Formula	Space group	Theory	Result
CSb2Ti6	Fm-3m	DFT (PBEsol)	Hill-averaged Poisson ratio 0.407
CaNaP	F-43m	DFT (PBEsol)	Hill-averaged Poisson ratio 0.241; polycrystalline longitudinal sound velocity 5.931 km/s; transverse sound velocity vt of the polycrystalline aggregate 3.464 km/s; θD from elastic constants 390.1 K